Formula  Space group  Functional  Remark  Highest-frequency Γ mode without LO–TO splitting [cm⁻¹]
TeP2  #194  PET-OMAD-S (machine-learned potential)  doubtful: it relaxed to a cell whose proportions differ from the given one's by over 8%; without LO-TO splitting  474